Computed values

amorphous HfO2 with 6.7 OH/nm², reaction Hf(NMe2)4 → HfC8H24N4(H)* (in which the surface's O-H bond parts, with what it took from the surface in brackets; Hf(NMe2)4 = tetrakis(dimethylamido)hafnium) at a full inhibitor layer of FC6H4NH2 (bound by FC6H4NH2 + OH* → C6H5NF* + H2O; 3.3 per nm²), less one molecule per cell,, 1.19 nm² periodic slab, gas held at 10 Pa by transition-state theory on HSE06-D3(BJ)//r²SCAN+rVV10 (remark: not checked against measurements; from a constrained structure, not a true saddle; one patch of a glass that a learned potential made; the product can fall back, so it assumes a further step that takes 1 s; with estimated vibrations) -> log10 of the net rate per site in s⁻¹ at 150 °C, ignoring competing reactions -6.1, log10 of the net rate per site in s⁻¹ at 250 °C, ignoring competing reactions -8.9, log10 of the net rate per site in s⁻¹ at 350 °C, ignoring competing reactions -10.8
bare (100) face of TiN, reaction Y(MeCp)3 → C18H20Y* + H* (by C-H scission, on the surface's metal atoms; Y(MeCp)3 = tris(methylcyclopentadienyl)yttrium) at a full inhibitor layer of aniline (bound by aniline → C6H6N* + ½ H2; 4.5 per nm²), 1.78 nm² periodic slab, gas held at 10 Pa by transition-state theory on rev-vdW-DF2//r²SCAN+rVV10 (remark: not checked against measurements; a higher saddle may lie on the way; a product has no bond to the surface, and might desorb; from a constrained structure, not a true saddle; other bonds change too; with estimated vibrations) -> log10 of the reverse rate constant in s⁻¹ at 250 °C -2.3
bare W(110), reaction [C6H6N]* + Si(OH)(OtBu)3 → OH* + [C6H6N]Si(OtBu)3* (Si(OH)(OtBu)3 = tris(tert-butoxy)(hydroxy)silane) at a full inhibitor layer of aniline (bound by aniline → C6H6N* + ½ H2; 2.7 per nm²), 1.48 nm² cell by r²SCAN+rVV10 (remark: not checked against measurements) -> ΔE, separated reactants → adsorbed products -0.69 eV
pristine Cu(111), bis(acetylacetonato)dioxomolybdenum adsorbed, 1.48 nm² supercell by transition-state theory on rev-vdW-DF2//r²SCAN+rVV10 (remark: this method missed its lab check on desorption) -> Arrhenius E_des for intact molecular desorption at 250 °C 1.31 eV, log10 k_des (k_des in s⁻¹) for desorption of the intact molecule at 150 °C 3.5, log10 k_des (k_des in s⁻¹) for desorption of the intact molecule at 250 °C 6.5, log10 k_des (k_des in s⁻¹) for desorption of the intact molecule at 350 °C 8.5, log10 k_des (k_des in s⁻¹) for desorption of the intact molecule at 450 °C 10.0
ruthenium (0001) surface with an ordered (2×2) oxygen adlayer in hcp hollows at 1/4 monolayer coverage, reaction HfCp(NMe2)3 → C11H22HfN3* + H* (by C-H scission, on the surface's metal atoms; HfCp(NMe2)3 = (cyclopentadienyl)tris(dimethylamido)hafnium), 1.01 nm² supercell by rev-vdW-DF2//r²SCAN+rVV10 (remark: not checked against measurements) -> annealed-surface reaction energy, separated reactants to adsorbed products -1.91 eV
dried non-crystalline SiO2 featuring exposed, strained Si sites and free OH groups at an areal density of 1.4 nm⁻², reaction Ru(EtCp)2 → RuC14H17* + H* (Ru(EtCp)2 = bis(ethylcyclopentadienyl)ruthenium) at a full inhibitor layer of (dimethylamino)trimethylsilane (bound by SiMe3(NMe2) → SiC3H9* + C2H6N*; 0.7 per nm²), 1.45 nm² supercell by ωB97M-V//r²SCAN+rVV10 (remark: not checked against measurements; an unconfirmed saddle; one patch of a glass that a learned potential made; the slab has a lower form) -> transition-state energy relative to the separated reactants 1.09 eV, surface reaction barrier starting from the adsorbed state 2.23 eV